Simulation summary

[PBEsol] Fe5Pt4Ni in P4/mmm, #123, -0.75% uniaxial strain parallel to [001]: lattice parameter along the a axis = 2.665 angstrom, c-axis length = 18.16 angstrom, crystal density = 14.40 g/cm³, average nearest-neighbour interatomic distance = 2.600 angstrom, shortest Fe nearest-neighbour distance = 2.484 angstrom, longest Fe bond length in the first coordination shell = 2.665 angstrom
[PET-OMAD-S (machine-learned potential)] Sb4As2SeS2 in P1, #1, atomic ordering with P1 symmetry: polycrystalline shear modulus in the Voigt-Reuss-Hill approximation = 13.75 GPa, Young's modulus (Voigt–Reuss–Hill average) = 32.60 GPa, maximum zone-centre phonon frequency ω_max of the modelled cell = 258.4 cm⁻¹, relative energy vs. C2/m ordering = -3.967 meV per atom, VRH Poisson's ratio = 0.185, longitudinal wave velocity of the polycrystalline aggregate = 2.578 km/s
[PBEsol] Ni3Cu2Co2 in C2/m: mean density of states in a window of roughly ±0.2 eV centred on E_F = 1.049 states/eV per atom, degree of spin polarisation around E_F = -66.63 %, maximum site-projected spin moment = 1.627 μ_B
[r2SCAN+rVV10] InSb3STe5 in Cm, #8: electron effective mass = 0.20 m_e
[PBEsol] Sc4In3N7 in I4/mmm, #139, under 12 GPa: average volume per atom = 11.2 Å³/atom
[rVV10] fcc argon: polycrystalline shear modulus in the Voigt-Reuss-Hill approximation = 2.51 GPa, Young's modulus (Voigt–Reuss–Hill average) = 6.43 GPa, C11 = 6.76 GPa, C12 = 4.04 GPa, C44 = 3.77 GPa [measured: shear modulus 1 GPa (solid, 76.8 K, Hill average of single-crystal elastic constants), Young's modulus 3.5 GPa (solid, 0 K), C11 4.24 GPa (fcc, 10 K), C12 1.83 GPa (solid, single crystal, 0 K, ultrasonic pulse echo), C44 1.17 GPa (fcc, single crystal, 82 K, Brillouin scattering)]
[PBEsol] LiAgMoO4 in I-4, #82: ΔH_f = -1.68 eV per atom
[LDA] delafossite silver aluminate in R-3m, #166 (remark: doubtful: it includes the strain energy of another functional's geometry): ΔH_f = -2.25 eV per atom
[PBEsol] NiAgB2Br8 in P-3m1, #164: net magnetic moment μ = 0.08 μB per atom
[r2SCAN] InFeGaF6 in C2, spins 90° spiral: maximum site-projected spin moment = 3.465 μ_B, relative energy ΔE (FM start = 0) = -0.04 meV per Fe atom
[SevenNet-l3i5 (machine-learned potential)] Nb2CoIrPd8 in P-4m2, #115 (remark: without LO-TO splitting): ω_max(Γ) = 421 cm⁻¹
[PBEsol] FePSe in P21/c, #14: calculated band gap = 0.25 eV
[M06-SX] Sr2CuInO3S in P4/nmm, #129: strong-absorption onset (α = 10 μm⁻¹) = 4.172 eV, reflectance R at λ = 589 nm = 13.93 %, n(589 nm) = 2.191, extinction coefficient at 589 nm = 0.000, n(193 nm) = 2.401, extinction coefficient at 193 nm = 0.738
[EV93] VSi4C5 in R3m: net magnetic moment μ = 0.08 μB per atom
[PET-OMat-S+D3(BJ) (machine-learned potential)] BiAlCl6 in R-3, #148: polycrystalline shear modulus in the Voigt-Reuss-Hill approximation = 20.43 GPa, Young's modulus (Voigt–Reuss–Hill average) = 50.65 GPa, C11 = 57.17 GPa, C12 = 11.94 GPa, C13 = 23.52 GPa, C33 = 62.17 GPa
[rVV10] InAl3STe5 in Cm, at 1.5 GPa: calculated band gap = 0.56 eV
[PBEsol] CsNa2TaSe3S in Cm, #8: ΔH_f = -1.04 eV per atom
[r2SCAN] Rb2SrCdSb2 in P-4m2, #115: average volume per atom = 39.2 Å³/atom
[SevenNet-l3i5 (machine-learned potential)] BaAg2Ga3 in P6/mmm, #191: polycrystalline shear modulus in the Voigt-Reuss-Hill approximation = 6.28 GPa, Young's modulus (Voigt–Reuss–Hill average) = 18.04 GPa, C11 = 47.42 GPa, C12 = 43.30 GPa, C13 = 40.73 GPa, C33 = 86.69 GPa
[PBEsol] VCo2Ge in Fm-3m, #225: mean density of states in a window of roughly ±0.2 eV centred on E_F = 1.183 states/eV per atom, avg. Fermi velocity v_F = 1.637 10⁵ m/s, degree of spin polarisation around E_F = 23.82 %, polycrystalline shear modulus in the Voigt-Reuss-Hill approximation = 64.21 GPa, Young's modulus (Voigt–Reuss–Hill average) = 175.8 GPa, C11 = 251.3 GPa
[PBEsol] MoReSe4, two-dimensional (2D) nanosheet, -0.5% uniaxial strain along the shortest lattice vector: electron work function = 4.36 eV
[MS-PBEl] Si2C3 in Imma, on the lattice of Ge2C3: mean density of states in a window of roughly ±0.2 eV centred on E_F = 0.273 states/eV per atom
[SCAN+rVV10] MgCd2Zn2O5 in I-4m2, +1.6% biaxial strain in the (001) plane, other dimensions held: E_strained − E_unstrained = 5.243 meV per atom, avg. in-plane stress (+ = tension) = 4.116 GPa
[EAM (force field)] Fe2Co7 in P-31m, #162: lowest ω_opt(Γ) (< 0 if imaginary) = 103.6 cm⁻¹